First-principles data

## GeO6TaY (space group P312)
HSE06 results
threshold energy for strong absorption (10 per micrometer): 5.738 eV
reflectivity at 589 nm: 11.01 %
real part of the complex refractive index at 589 nm: 1.993
k (589 nm): 0.000
real part of the complex refractive index at 193 nm: 2.714
k (193 nm): 0.816

## 2H-tungsten diselenide, applied [1-100]–[11-20] shear of +2.25%
mTASK results
threshold energy for strong absorption (10 per micrometer): 1.843 eV
reflectivity at 589 nm: 33.18 %
real part of the complex refractive index at 589 nm: 3.645
k (589 nm): 0.495
real part of the complex refractive index at 193 nm: 2.429
k (193 nm): 2.307
measured: unstrained WSe2 (P63/mmc): refractive index 4.5

## ilmenite-type calcium tin oxide, applied [1-100]–[11-20] shear of +0.75%
M08-SO results
threshold energy for strong absorption (10 per micrometer): 7.834 eV
reflectivity at 589 nm: 6.751 %
real part of the complex refractive index at 589 nm: 1.702
k (589 nm): 0.000
real part of the complex refractive index at 193 nm: 1.875
k (193 nm): 0.000

## ordered Si0.5Ge0.5 (space group P-4m2)
r2SCAN-L results
threshold energy for strong absorption (10 per micrometer): 2.069 eV
reflectivity at 589 nm: 45.12 %
real part of the complex refractive index at 589 nm: 5.028
k (589 nm): 0.560
real part of the complex refractive index at 193 nm: 0.847
k (193 nm): 2.677

## F6GeLiRb (space group P312), (11-20) in-plane biaxial strain of +3%, no out-of-plane cell relaxation
PBEsol0 results
threshold energy for strong absorption (10 per micrometer): 9.931 eV
reflectivity at 589 nm: 1.948 %
real part of the complex refractive index at 589 nm: 1.324
k (589 nm): 0.000
real part of the complex refractive index at 193 nm: 1.370
k (193 nm): 0.000

## Cs2MgSe3SiTe (space group Cm)
HSE06 results
threshold energy for strong absorption (10 per micrometer): 3.917 eV
reflectivity at 589 nm: 16.50 %
real part of the complex refractive index at 589 nm: 2.368
k (589 nm): 0.000
real part of the complex refractive index at 193 nm: 2.510
k (193 nm): 1.735

## YLuLa2O6 (space group P-3m1)
r²SCAN results
threshold energy for strong absorption (10 per micrometer): 4.798 eV
reflectivity at 589 nm: 12.56 %
real part of the complex refractive index at 589 nm: 2.098
k (589 nm): 0.000
real part of the complex refractive index at 193 nm: 2.792
k (193 nm): 1.010

## ilmenite-type magnesium metasilicate
LDA results
threshold energy for strong absorption (10 per micrometer): 7.080 eV
reflectivity at 589 nm: 8.295 %
real part of the complex refractive index at 589 nm: 1.809
k (589 nm): 0.000
real part of the complex refractive index at 193 nm: 2.138
k (193 nm): 0.059
measured: MgSiO3 (enstatite): refractive index 1.65 (approximate average index)

## CHN (space group I4mm), under 2 GPa pressure
rev-vdW-DF2 results
threshold energy for strong absorption (10 per micrometer): 6.099 eV
reflectivity at 589 nm: 7.590 %
real part of the complex refractive index at 589 nm: 1.760
k (589 nm): 0.000
real part of the complex refractive index at 193 nm: 2.662
k (193 nm): 0.369

## gamma-TeO2 (space group P212121), +1% uniaxial strain along [001]
DSH+SOC results
threshold energy for strong absorption (10 per micrometer): 5.615 eV
reflectivity at 589 nm: 11.71 %
real part of the complex refractive index at 589 nm: 2.041
k (589 nm): 0.000
real part of the complex refractive index at 193 nm: 2.696
k (193 nm): 0.963
measured: unstrained TeO2 (P41212): refractive index 2.35

## ordered Mg0.5Cd0.5Se (space group Amm2), (100) in-plane biaxial strain of +1%, no out-of-plane cell relaxation
SOGGA results
threshold energy for strong absorption (10 per micrometer): 2.799 eV
reflectivity at 589 nm: 21.66 %
real part of the complex refractive index at 589 nm: 2.723
k (589 nm): 0.204
real part of the complex refractive index at 193 nm: 2.349
k (193 nm): 2.000

## SrCuSF (space group P4/nmm), -3.6% uniaxial strain along [001], other dimensions held
r²SCAN results
threshold energy for strong absorption (10 per micrometer): 3.231 eV
reflectivity at 589 nm: 18.24 %
real part of the complex refractive index at 589 nm: 2.491
k (589 nm): 0.001
real part of the complex refractive index at 193 nm: 1.959
k (193 nm): 0.947

## yttrium sesquiselenide (space group P-3m1), applied [1-100]–[0001] shear of +0.75%
GW (G0W0 from PBEsol) results
threshold energy for strong absorption (10 per micrometer): 2.885 eV
reflectivity at 589 nm: 26.76 %
real part of the complex refractive index at 589 nm: 3.143
k (589 nm): 0.000
real part of the complex refractive index at 193 nm: 2.187
k (193 nm): 2.191

## ordered MgZr0.5Ti0.5O3 (space group R3), (11-20) in-plane biaxial strain of +3%
PBEsol results
threshold energy for strong absorption (10 per micrometer): 3.719 eV
reflectivity at 589 nm: 16.35 %
real part of the complex refractive index at 589 nm: 2.358
k (589 nm): 0.000
real part of the complex refractive index at 193 nm: 2.190
k (193 nm): 1.267

## Hf2O8Pb2Zr (space group C2/m), under 20 GPa pressure
rSCAN results
threshold energy for strong absorption (10 per micrometer): 4.099 eV
reflectivity at 589 nm: 15.66 %
real part of the complex refractive index at 589 nm: 2.310
k (589 nm): 0.000
real part of the complex refractive index at 193 nm: 2.724
k (193 nm): 1.060

## AsBiCa2OSr2 (space group I4mm)
HSE06 results
threshold energy for strong absorption (10 per micrometer): 2.628 eV
reflectivity at 589 nm: 26.93 %
real part of the complex refractive index at 589 nm: 3.139
k (589 nm): 0.228
real part of the complex refractive index at 193 nm: 1.439
k (193 nm): 1.942

## chalcopyrite BCuSe2 (space group I-42d), (100) in-plane biaxial strain of +1%, no out-of-plane cell relaxation
PBEsol results
threshold energy for strong absorption (10 per micrometer): 2.362 eV
reflectivity at 589 nm: 35.87 %
real part of the complex refractive index at 589 nm: 3.983
k (589 nm): 0.110
real part of the complex refractive index at 193 nm: 2.501
k (193 nm): 2.153

## In3Al3Sb2As4 (space group P3m1)
PBEsol results
threshold energy for strong absorption (10 per micrometer): 1.759 eV
reflectivity at 589 nm: 42.58 %
real part of the complex refractive index at 589 nm: 4.357
k (589 nm): 1.287
real part of the complex refractive index at 193 nm: 0.892
k (193 nm): 2.301

## BeZn2Te3 (space group Cmc21)
HSE06 results
threshold energy for strong absorption (10 per micrometer): 3.650 eV
reflectivity at 589 nm: 23.10 %
real part of the complex refractive index at 589 nm: 2.851
k (589 nm): 0.000
real part of the complex refractive index at 193 nm: 2.169
k (193 nm): 2.886

## SbGaCl6 (space group C2)
HSE06+D3 results
threshold energy for strong absorption (10 per micrometer): 4.125 eV
reflectivity at 589 nm: 11.49 %
real part of the complex refractive index at 589 nm: 2.026
k (589 nm): 0.000
real part of the complex refractive index at 193 nm: 2.488
k (193 nm): 1.004

## BeCd5SSe5 (space group P3m1)
HSE06 results
threshold energy for strong absorption (10 per micrometer): 3.272 eV
reflectivity at 589 nm: 19.51 %
real part of the complex refractive index at 589 nm: 2.564
k (589 nm): 0.203
real part of the complex refractive index at 193 nm: 2.271
k (193 nm): 1.592

## K2CuAgHf2Se6 (space group Amm2), on the lattice of K2CuAgHf2S6
HSE06 results
threshold energy for strong absorption (10 per micrometer): 2.440 eV
reflectivity at 589 nm: 27.89 %
real part of the complex refractive index at 589 nm: 3.221
k (589 nm): 0.224
real part of the complex refractive index at 193 nm: 2.477
k (193 nm): 1.588

## alpha-quartz SiO2 (space group P3221), +1.2% shear strain between [11-20] and [0001]
PBEsol results
threshold energy for strong absorption (10 per micrometer): 7.508 eV
reflectivity at 589 nm: 5.390 %
real part of the complex refractive index at 589 nm: 1.605
k (589 nm): 0.000
real part of the complex refractive index at 193 nm: 1.812
k (193 nm): 0.001
measured: unstrained SiO2 (quartz, P3121): refractive index 1.543 (single crystal, at 755 nm)

## Be4HgS5 (space group I-4)
PBEsol results
threshold energy for strong absorption (10 per micrometer): 3.420 eV
reflectivity at 589 nm: 22.04 %
real part of the complex refractive index at 589 nm: 2.770
k (589 nm): 0.000
real part of the complex refractive index at 193 nm: 3.087
k (193 nm): 2.145

## copper(III) fluoride (space group C2/m)
HSE06+D3(BJ) results
remark: doubtful: the result may have an error that comes from the set-up or the analysis
threshold energy for strong absorption (10 per micrometer): 4.035 eV
reflectivity at 589 nm: 8.689 %
real part of the complex refractive index at 589 nm: 1.836
real part of the complex refractive index at 193 nm: 0.672
k (193 nm): 0.945

## Ca2O4SnZn (space group P2/m), under 16 GPa pressure
HSE06 results
threshold energy for strong absorption (10 per micrometer): 2.459 eV
reflectivity at 589 nm: 22.31 %
real part of the complex refractive index at 589 nm: 2.779
k (589 nm): 0.169
real part of the complex refractive index at 193 nm: 2.616
k (193 nm): 0.968

## ordered Sr0.5Ca0.5ZrO3 (space group P4/mmm)
mTASK results
threshold energy for strong absorption (10 per micrometer): 5.992 eV
reflectivity at 589 nm: 9.350 %
real part of the complex refractive index at 589 nm: 1.881
k (589 nm): 0.000
real part of the complex refractive index at 193 nm: 2.451
k (193 nm): 0.356

## Bi2Ca5O2 (space group P4/mmm), (001) in-plane biaxial strain of +2.4%
evGW0@r2SCAN results
threshold energy for strong absorption (10 per micrometer): 2.771 eV
reflectivity at 589 nm: 22.75 %
real part of the complex refractive index at 589 nm: 2.824
k (589 nm): 0.000
real part of the complex refractive index at 193 nm: 1.458
k (193 nm): 2.289

## AgBr2Cl2Cs2Li (space group Pmm2)
PBEsol results
threshold energy for strong absorption (10 per micrometer): 4.237 eV
reflectivity at 589 nm: 10.12 %
real part of the complex refractive index at 589 nm: 1.933
k (589 nm): 0.000
real part of the complex refractive index at 193 nm: 2.477
k (193 nm): 0.735

## AuCl3 (space group P21/c)
rev-vdW-DF2 results
threshold energy for strong absorption (10 per micrometer): 1.538 eV
reflectivity at 589 nm: 28.36 %
real part of the complex refractive index at 589 nm: 2.244
k (589 nm): 1.416
real part of the complex refractive index at 193 nm: 2.005
k (193 nm): 0.272

## Ag3F7Ge (space group R3m)
BEEF-vdW results
threshold energy for strong absorption (10 per micrometer): 3.333 eV
reflectivity at 589 nm: 9.652 %
real part of the complex refractive index at 589 nm: 1.891
k (589 nm): 0.120
real part of the complex refractive index at 193 nm: 1.782
k (193 nm): 0.344

## β-beryllia
mBEEF results
threshold energy for strong absorption (10 per micrometer): 9.120 eV
reflectivity at 589 nm: 6.019 %
real part of the complex refractive index at 589 nm: 1.650
k (589 nm): 0.000
real part of the complex refractive index at 193 nm: 1.765
k (193 nm): 0.000
measured: BeO (phase not stated): refractive index 1.73 (single crystal, median index)